According to LAK, antiperovskite La3InN (Pm-3m) (r2SCAN structure) (remark: without dispersion, so weakly bound layers or chains may lie too far apart) has a product of bulk resistivity and electron mean free path, ρ₀λ, for constant mean free path of 25.8 ×10⁻¹⁶ Ω m².